Calculations on Na$_3$PuV$_2$Se$_6$ (C2/m, no. 12) with hybrid DFT (HSE06) yield a calculated band gap of 1.02 eV. Calculations on Sm$_2$SeO$_6$ (P2$_1$/c, no. 14) with DFT (r2SCAN) yield an energy spacing of the two uppermost valence bands of 0.00 eV. With DFT (r2SCAN), we obtain for Ta$_3$VFe$_2$ (P4/mmm, no. 123) an unsigned on-site spin magnetic moment (V, w/ SOC) of 1.11 μB and an unsigned on-site spin magnetic moment (Fe, w/ SOC) of 1.51 μB. With r²SCAN+rVV10, we obtain for K2Y2ZrS6 (C2/m) a formation energy from the elements of -2.10 eV atom⁻¹.